Q: What does r2SCAN+rVV10 give for amorphous silicon-nitrogen-oxygen (78 at.% Si, 17 at.% N and 5 at.% O, mass density 2.291 g cm⁻³) (remark: a learned potential made the glass; this method failed its lab check; its conductivities tend to be low)?
A: The κ at room temperature in the Allen-Feldman model is 0.736 W/(m K) and the thermal diffusivity at room temperature is 0.437 mm²/s.

Q: What does r2SCAN+rVV10 give for amorphous Sn$_{15.1}$Zn$_{14.3}$In$_{10.4}$O$_{60.2}$ (remark: a learned potential made the glass; this method failed its lab check; its conductivities tend to be low)?
A: The κ at room temperature in the Allen-Feldman model is 0.810 W/(m K) and the thermal diffusivity at room temperature is 0.312 mm²/s.